We ran DFT (r2SCAN) on Ag3P2Te in P21/c and found that its volume per atom is 22.1 Å³/atom.
We ran r²SCAN+rVV10 on K2SiTe3 in P21/m and found that its volume per atom is 35.8 Å³/atom.